Simulation summary

Formula	Space group	Method	Result
Sm$_3$SbO$_7$	Cmcm, orthorhombic	r2SCAN	volumetric mass density 7.47 g cm⁻³
Ca$_3$BN$_3$	P4/mmm, tetragonal	a calculation of effective masses (r2SCAN on HSE06's structure, without spin-orbit coupling)	smallest principal effective mass of holes 0.55 m0; splitting between the top two valence bands at the VBM 0.00 eV; closest approach in energy of the next band to the lowest conduction band in the vicinity of the CBM 0.77 eV; smallest energy separation to the next band among states near the valence band maximum 0.00 eV; larger of the average electron and hole effective masses in r2SCAN 0.82 m0
Na$_2$Pt$_2$B	P4/mbm, tetragonal	r2SCAN	E$_{form}$ -0.42 eV atom⁻¹
CsGaO$_2$	Cm, monoclinic	r2SCAN	E$_{form}$ -1.97 eV atom⁻¹